With HSE06 hybrid DFT, we obtain for NiPt5Cu4Ga2 (space group C2/m) a formation energy of -0.45 eV/atom.
With DFT (PBEsol), we obtain for scheelite-type WCaO4 a lowest optical phonon at the zone centre (negative if imaginary) of 76.63 cm⁻¹, a mean lattice thermal conductivity at 300 K of 2.252 W/(m K), a lattice thermal conductivity across the c axis at 300 K of 2.375 W/(m K), a lattice thermal conductivity along the c axis at 300 K of 2.005 W/(m K) and a mean lattice thermal conductivity at 300 K with a single isotope of each element of 2.257 W/(m K). Experimentally, it has a thermal conductivity of 4.6 W/(m K) (single crystal).
With HSE06 hybrid DFT, we obtain for La8Se11S (space group Pm) a calculated band gap of 1.32 eV.
Calculations on Sc3CuN2S2 (space group P-4m2) (on the lattice of CuIn3N2S2) with LAK yield a calculated band gap of 0.56 eV.
Calculations on the Sr-Ag-Bi compound SrAgBi (space group I41md) (at 2 GPa) with WC yield a density of states within about 0.2 eV of the Fermi level of 0.337 states/eV per atom.
Calculations on Ga5As4Sb (space group Imm2) (on the lattice of Al5As4Sb) with PET-OMAD-S (machine-learned potential) yield a lowest optical phonon at the zone centre (negative if imaginary) of 55.96 cm⁻¹.
With HSE06 hybrid DFT, we obtain for the copper niobium arsenide Cu2NbAs2 (space group P-3m1) a volume of 16.3 Å³/atom.
Calculations on TiSeTe (space group P63mc) (on the lattice of ZrSeTe) with rVV10 yield a density of states within about 0.2 eV of the Fermi level of 0.554 states/eV per atom.